Simulation summary

| formula | symmetry | case | theory | remark | E_f [eV] |
|---|---|---|---|---|---|
| Ga₃PdSc₄ | Pmm2 | neutral scandium-on-gallium antisite defect (site 2 of 3), 32-atom cell, chemical potentials of the pure elements | r2SCAN-L | doubtful: it includes the strain energy of another functional's geometry | 1.78 |
| ordered Y₃In₀.₇₅Al₀.₂₅ | P4/mmm | neutral vacant yttrium site (site 1 of 5), 32-atom cell, chemical potentials of the pure elements | PET-OMAD-S (machine-learned potential) | - | 1.30 |
| FeBaO₆I | P312 | neutral barium interstitial, 27-atom cell, chemical potentials of the pure elements | rMS-RPBEl | not the ground state; doubtful: it includes the strain energy of another functional's geometry | -3.23 |
| Rh₅Sc₆Ge | Immm | neutral vacant rhodium site (site 1 of 3), 24-atom cell, chemical potentials of the pure elements | hybrid DFT (HSE06) | doubtful: it includes the strain energy of another functional's geometry | 2.22 |
| TiMoSe3Te | P3m1 | neutral Te-on-Se antisite (site 3 of 3), 24-atom cell, from the pure elements | SOGGA11 | doubtful: it includes the strain energy of another functional's geometry | 0.50 |
| InNb₄SiC₂ | P6̄m2 | neutral silicon-on-indium antisite defect, 32-atom cell, chemical potentials of the pure elements | DFT (r2SCAN) | - | 0.38 |
| Zr6GeSb2 | P31m | neutral Zr-on-Sb antisite, 27-atom cell, from the pure elements | vdW-DF-C09 | doubtful: it includes the strain energy of another functional's geometry | 3.60 |
| Ti₃Zr₃Ge₂P | P6̄2m | neutral interstitial boron, 27-atom cell, chemical potentials of the pure elements | DFT (r2SCAN) | - | 1.12 |
| Y₃GeTe₂ | Immm | neutral vacant yttrium site (site 1 of 2), 30-atom cell, chemical potentials of the pure elements | DFT (r2SCAN) | - | 2.42 |
| Hf₃Si₃N₈ | C2 | neutral vacant silicon site (site 2 of 2), 28-atom cell, chemical potentials of the pure elements | SevenNet-l3i5 (machine-learned potential) | doubtful: the cell, or its vacuum, may be too small for this result | 6.05 |
| SnPd₂Te₃Se₃ | Cm | neutral vacant palladium site (site 1 of 2), 27-atom cell, chemical potentials of the pure elements | MS-B86bl | doubtful: it includes the strain energy of another functional's geometry | 1.49 |
| TaSc₂MgN₄ | P2/m | neutral vacant nitrogen site (next to 2 Mg, 3 Sc and 1 Ta), 32-atom cell, chemical potentials of the pure elements | optB86b-vdW | doubtful: it includes the strain energy of another functional's geometry | 3.98 |
| CrRb₂F₅ | P4/mmm | neutral fluorine interstitial, 32-atom cell, chemical potentials of the pure elements | DFT-PBEsol | - | -1.49 |
| MgLu2TiO6 | P21/c | neutral Li interstitial, 40-atom cell, from the pure elements | DFT-PBEsol | - | 1.23 |
| Al₂Ag₂Ba | P4/nmm | neutral vacant silver site (4-fold site), 30-atom cell, chemical potentials of the pure elements | hybrid DFT (HSE06) | doubtful: it includes the strain energy of another functional's geometry | 0.03 |
| Sn3Ge13 | Cm | neutral Sn vacancy (site 2 of 3), 32-atom cell, Sn-rich | DFT-PBEsol | - | 1.46 |
| Ta2W3C5 | P-6m2 | neutral C vacancy (next to 6 Ta), 40-atom cell, from the pure elements | DFT (r2SCAN) | - | 1.07 |
| Ti4ZnN2 | Cmcm | neutral Zn-on-Ti antisite (14-fold site), 42-atom cell, from the pure elements | DFT (LDA) | doubtful: it includes the strain energy of another functional's geometry | 2.13 |
| CuAgPt₂Sc₄ | R3̄m | neutral scandium-on-platinum antisite defect, 32-atom cell, chemical potentials of the pure elements | DFT-PBEsol | - | 3.39 |
| La2Rh3Zn | R-3m | neutral H interstitial, 24-atom cell, from the pure elements | PET-MAD-S 1.6 (machine-learned potential) | - | -0.16 |
| ordered GaP₀.₆₂₅Sb₀.₃₇₅ | Pm | neutral phosphorus-on-gallium antisite defect (site 7 of 8), 32-atom cell, chemical potentials of the pure elements | DFT (r2SCAN) | - | 1.86 |
| Ba8Rh3Ag | R-3m | neutral Rh vacancy, 24-atom cell, from the pure elements | DFT (r2SCAN) | - | 0.32 |
| GaCrMg₁₄ | P6̄m2 | neutral vacant magnesium site (next to 12 Mg), 32-atom cell, chemical potentials of the pure elements | DFT (r2SCAN) | doubtful: it includes the strain energy of another functional's geometry | 0.90 |
| Ga₄CuPd₃Y₂ | P4̄m2 | neutral vacant gallium site (site 1 of 3), 30-atom cell, chemical potentials of the pure elements | DFT (r2SCAN) | - | 1.41 |
| ScHf3N2 | P-3m1 | neutral O interstitial, 36-atom cell, from the pure elements | hybrid DFT (HSE06) | doubtful: it includes the strain energy of another functional's geometry | -4.95 |
| Bi₂NiTi₆ | P31m | neutral nickel interstitial, 27-atom cell, chemical potentials of the pure elements | DFT-PBEsol | - | 0.13 |
| Sr2CuO2Cl2 | I4/mmm | neutral O vacancy, 35-atom cell, from the pure elements | r2SCAN+D3(BJ) | - | 3.11 |
| Cu₇Ir | Fm3̄m | neutral copper-on-iridium antisite defect, supercell size: 32 atoms, chemical potential limit: Cu-rich | r2SCAN+SOC | doubtful: it includes the strain energy of another functional's geometry | 0.06 |
| MoY₃C₃ | Cmcm | neutral vacant molybdenum site, 28-atom cell, chemical potentials of the pure elements | hybrid DFT (HSE06) | doubtful: it includes the strain energy of another functional's geometry | 5.60 |
| Al₄Pd₃Ir | R3 | neutral vacant iridium site, 32-atom cell, chemical potentials of the pure elements | BEEF-vdW | doubtful: it includes the strain energy of another functional's geometry | 2.21 |
| Sn₂CuNi | Pmma | neutral vacant copper site, 32-atom cell, chemical potentials of the pure elements | DFT (r2SCAN) | - | 0.61 |
| IrB₃ | P6̄m2 | neutral vacant boron site (4-fold site), supercell size: 72 atoms, chemical potential limit: Ir-rich | GAM | doubtful | 1.21 |